Simulation summary

Q: What does r²SCAN give for single-layer SnS-type Sn<sub>2</sub>STe with upper Sn/S and lower Sn/Te atoms (zigzag-direction polar variant, lattice of the polar phase) (remark: not checked against measurements; the gap closes away from the polar form, so it's sensitive to the k-mesh)?
A: The energy relative to the polar form is 258.76 meV per 4-atom cell.

Task: estimate the r2SCAN+rVV10 result for an SnS-type monolayer of PbGeTe2 (Ge and Te above, Pb and Te below) (lowest form kept from a search in a 2×2 cell, on the polar form's lattice, space group P1) (remark: not checked against measurements; only roughly relaxed, and may have returned to the polar or another known form).
Answer: energy relative to the polar form -6.00 meV per 4-atom cell, magnitude of the electrostatic potential step across it 0.66 V and thickness between its outer atomic planes 3.07 Å

Task: estimate the GGA-PBEsol result for single-layer SnS-type Pb<sub>2</sub>SSe with upper Pb/S and lower Pb/Se atoms (undistorted form, lattice and atoms fully relaxed) (remark: not checked against measurements; it has no polar well).
Answer: energy relative to the polar form 0.00 meV per 4-atom cell

Task: estimate the LDA result for a monolayer of GeS isostructural with SnS (at +4% strain along the zigzag axis with the other axis held, in a form that is relaxed from a start with the two planes slid opposite ways, and the metals close together between the chalcogens, on the polar form's lattice) (remark: not checked against measurements; the gap closes, so it's sensitive to the k-mesh).
Answer: energy relative to the polar form 202.44 meV per 4-atom cell

Task: estimate the GGA-PBEsol result for single layer SiGeTe<sub>2</sub> of SnS type (upper: Si and Te, lower: Ge and Te) (diagonally polarized form, fully relaxed) (remark: not checked against measurements; the gap closes, so it's sensitive to the k-mesh).
Answer: energy relative to the polar form 6.34 meV per 4-atom cell

Q: What does LDA give for a monolayer of SiS isostructural with SnS (in a form that is relaxed from a start with the two planes slid opposite ways, and the metals close together between the chalcogens, on the polar form's lattice) (remark: not checked against measurements; the gap closes away from the polar form, so it's sensitive to the k-mesh; the gap closes, so it's sensitive to the k-mesh)?
A: The energy relative to the polar form is -723.14 meV per 4-atom cell.

Task: estimate the LDA result for single layer SnSiSe<sub>2</sub> of SnS type (upper: Si and Se, lower: Sn and Se) (with no polar displacement, on the polar form's lattice) (remark: not checked against measurements).
Answer: energy relative to the polar form 125.29 meV per 4-atom cell